Simulation summary

DFT-r2SCAN run on Ti(CO3)2 (001) surface (P21/c), top layer half a layer of O, then C, 2 O, Ti, 2 O, C and 2 O, from the bulk band edges finished: VBM depth below vacuum = 8.54 eV
DFT-HSE06 run on BaSr2ZnO4 (Cmcm), (100) surface, ending in BaSr2ZnO4 over BaSr2ZnO4, from the bulk band edges finished: VBM depth below vacuum = 4.60 eV